Simulation summary

formula; symmetry; system; method; remark; result
MgTiZn; P4/nmm; -; PBEsol; -; V/N 17.2 Å³/atom
Na2SrSnI6; R3; Cl substituting for I (site 1 of 2), 1 in 18; HSE06; -; "theoretical largest E_g near the Fermi energy 3.707 eV; theoretical HOMO-LUMO gap 3.707 eV"
Zr2MnIn2S6 (0 1 0); C2/m, no. 12; 5.4 Å thick film; HSE06; not the ground state; highest spin magnetic moment among all atomic sites 4.140 μB
K2H2FeOF5; C2/c; Cs substituting for K, 1 in 8; HSE06; doubtful: it includes the strain energy of another functional's geometry; substitutional energy 0.20 eV
NiNbZr7; Fmm2, no. 42; -; r²SCAN; -; V/N 20.8 Å³/atom
alpha-cristobalite BeF2 (0 0 1); P41212, no. 92; 9.9 Å thick film; r²SCAN; -; electron affinity (EA) 1.92 eV
FeNaSe2O8; C2/m, no. 12; -; PBEsol; -; "net spin magnetic moment per cell 15 μB; highest spin magnetic moment among all atomic sites 3.878 μB"
Ga4Rh (1 1 0); P-421c, no. 114; 10.5 Å thick film; BLYP; doubtful: the cells may differ in a second way, such as a distortion that only some of them made, so their differences needn't come from the stated change; surface energy 0.00 J m⁻²
Pt7Hf (1 0 0); I4/mmm, no. 139; 9.9 Å thick film; vdW-DF3-opt2; -; work function 5.44 eV
Co3Rh2; P-6m2, no. 187; -; PET-OMat-S (machine-learned potential); -; bulk modulus 203 GPa
NbZr2HfN4; P4/mmm, no. 123; titanium on the zirconium site (TiZr), substitution level 1/8; r²SCAN+SOC; -; substitutional energy 0.16 eV
Cd3Se2Te (0 1 0); Cc, no. 9; 7.6 Å thick film; HSE06; -; theoretical E_g 2.12 eV